First-principles data

Calculations on a free-standing (101) film of 8 cation layers cut from polar orthorhombic (Pca21) ZrO2 (polar axis c, with 5 H2O taken up on each face per 37 Å² cell) with r2SCAN+rVV10 (remark: not checked against measurements; it may have no barrier to the lower form; only metastable) yield a d_7,8 (cation layers numbered from the P+ surface) of 1.839 angstrom.
With r2SCAN+rVV10, we obtain for a vacuum-separated Hf0.5Zr0.5O2 (011) slab containing 8 cation layers and constructed from the monoclinic structure (space group P21/c) (Hf and Zr planes interleaved one by one, -3% applied biaxial strain, both faces bare) (remark: not checked against measurements) a separation of cation layers 7 and 8 (layer 1 at the face with the higher vacuum level) of 1.505 angstrom.
With r2SCAN+rVV10, we obtain for an unsupported 8-cation-layer (111) slab cleaved from ferroelectric o-HfO2 (Pca21) (bare slab, polar direction along c) (remark: not checked against measurements) a d_7,8 (cation layers numbered from the P+ surface) of 2.943 angstrom.